When Cu5V2O10 (P21/c) is calculated with r2SCAN+U, the largest site-resolved magnetic moment is 0.65 μB, the saturation magnetisation μ_0M_s is 0.00 T and the lowest energy among non-FM spin configurations, referenced to FM is -16 meV per magnetic atom. We ran r²SCAN on Ni₂MnTe₃ (P2₁/m) (remark: the magnetic order is undecided) and found that its magnetization M is 0.00 μB per atom. When Cu₃MgV₄O₁₄ (P1) is calculated with r2SCAN+U, the density ρ is 3.63 g/cc and the energy above the lowest-energy combination of other phases is 3 meV per atom. When LiFeGeO4 (R3) is calculated with r2SCAN+U, the magnetization M is 0.00 μB per atom.